Simulation summary

| Formula | System | Method | Remark | Overall ΔE per removed atom [eV] |
|---|---|---|---|---|
| amorphous ZrF4 | reaction Zr* + 4 F* + 2 SiCl4(g) → Zr vacancy + ZrF2Cl2(g) + 2 SiFCl3(g) at a top Zr atom (originally bonded to 6 F), 1.39 nm² cell | r²SCAN+rVV10 | this method missed its lab check on which materials etch; one site of one small amorphous model | 2.28 |